Simulation summary

Hf3Ta2CrN6 in P3m1 by MACE-MPA-0 (machine-learned potential) -> lowest q = 0 optical phonon frequency ν_opt (minus sign if imaginary) 44.24 cm^-1
Ca2Sc3O6 in C2/m by r2SCAN+D3(BJ)-ATM -> formation enthalpy -3.5 eV/atom
Y2Ni3AlGe4 in P-4m2 by DFT-PBEsol -> shear modulus (VRH average) 50.04 GPa, Hill Young's modulus EH 132.3 GPa, c11 187.5 GPa, c12 63.91 GPa, c13 111.9 GPa, c33 172.2 GPa
double perovskite Ba2MnMoO6 in Fm-3m by DFT-PBEsol (remark: doubtful) -> shear modulus (VRH average) 59.81 GPa, Hill Young's modulus EH 151.9 GPa, c11 148.9 GPa, c12 90.58 GPa, c44 96.40 GPa, ν (Hill average) 0.270
PuAl3 in Pm-3m by DFT (r2SCAN) (remark: not the ground state; doubtful) -> magnetization M 1.4 μB/atom
Ca3Nb2O8 in R-3m by DFT (r2SCAN) -> CBM effective mass 0.48 m_0
Ti3Sn in Pm-3m, -0.8% biaxial strain in the (001) plane by hybrid DFT (HSE06) -> energy relative to the unstrained structure 0.680 meV/atom, half-trace of the in-plane stress tensor (compression negative) -0.635 GPa
Ni4AgSn in C2/m by SevenNet-0 (machine-learned potential) -> atomic volume 14 Å³/atom